Calculated properties

TM gives Cu3Au-type ScIr$_3$ a volume of 14.9 Å³/atom.